LaNiAs (P63/mmc) by DFT (r2SCAN) => R(450 nm) 40 %, R(550 nm) 45 %, R(633 nm) 47 %, R(650 nm) 46 %
RbCeMnS3 (Cmcm) by r2SCAN+rVV10 => shortest Mn–S bond length 2.35 Å, shortest Ce–S bond length 2.85 Å, shortest Rb–S bond length 3.38 Å
SrMgN (Cmcm) by r2SCAN+rVV10 => volume 22 Å3/atom
Ca3Ni2 (R-3) by DFT (r2SCAN) => density of states at the Fermi level 0.47 per eV per atom
Ag3PdBr6Cl2 (C2/m) by r2SCAN+rVV10 => R(450 nm) 20 %, R(550 nm) 19 %, R(633 nm) 29 %, R(650 nm) 31 %
SrPt3Si2 (P63/mmc) by DFT (r2SCAN) => imaginary dielectric function ε_2 (interband only) at 0.5 eV 41, imaginary dielectric function ε_2 (interband only) at 0.75 eV 38, imaginary dielectric function ε_2 (interband only) at 1 eV 18, imaginary dielectric function ε_2 (interband only) at 1.25 eV 14, imaginary dielectric function ε_2 (interband only) at 1.5 eV 13, imaginary dielectric function ε_2 (interband only) at 2 eV 8.5
CuGa4 (Cmmm) by DFT (r2SCAN) => electric field gradient (EFG) V_zz at copper nuclei 0.35 ×10²¹ V/m², η_Q(Cu) 0.48, Cu quadrupolar coupling constant C_Q (absolute value) 1.88 MHz, Cu NQR frequency ν_NQR (highest line) 0.974 MHz, electric field gradient (EFG) V_zz at gallium nuclei -3.58 ×10²¹ V/m², η_Q(Ga) 0.43
Y2SiP (Cmcm) by DFT (r2SCAN) => dip position in the reflection spectrum 580 nm, reflectance at the local minimum of the reflection spectrum 33 %